2H-AlN, manganese replacing aluminum (Mn_{Al}), charge 0, spin 2, about C3v symmetry
functional: HSE06
net spin on all the Al atoms: 0.10 electrons
net spin on all the Mn atoms: 3.78 electrons
net spin on all the N atoms: 0.12 electrons

α-Al2O3 (space group R-3c), Mg on Al's site next to N on O's site, charge +1, spin 1/2, about C1 symmetry
functional: r2SCAN on HSE06 geometries
net spin on all the Al atoms: 0.01 electrons
net spin on all the Mg atoms: 0.01 electrons
net spin on all the N atoms: 0.72 electrons
net spin on all the O atoms: 0.26 electrons